Simulation summary

DFT (PBEsol) gives La2MnSn (space group #160) (remark: not the ground state) a minimum optical phonon frequency ω_min at the Γ point (imaginary modes negative) of 81.56 1/cm.